Calculated properties

* magnesium zinc oxide (Mg2Zn3O5) (space group R3m): MACE-MPA-0 (machine-learned potential) elastic tensor component C44 38.21 GPa